First-principles data

When the initial uptake of bis(ethylcyclopentadienyl)ruthenium after the inhibitor (dimethylamino)trimethylsilane (100 Pa; a layer with a one-molecule gap in each cell wherever it stays, which leaves SiOCH with none) on bare W(110) versus methylated amorphous SiO2 (a model of SiOCH), with 2.8 Si-CH3 and 1.4 OH per nm² (precursor at 10 Pa) is calculated with transition-state theory on optB88-vdW//r2SCAN+rVV10 (no better than guessing on published processes) (remark: r2SCAN+rVV10 missed its lab check on sticking probabilities; first steps on ideal surfaces, not a film's selectivity; one patch of a glass that a learned potential made; the slab may have a lower form; this approach missed its lab check on selectivity; uptake on SiOCH may be too high; uptake on W(110) may be too high), the orders of magnitude by which uptake on W(110) is faster than on SiOCH at 250 °C is 14.7 and the orders of magnitude by which uptake on W(110) is faster than on SiOCH at 350 °C is 12.4.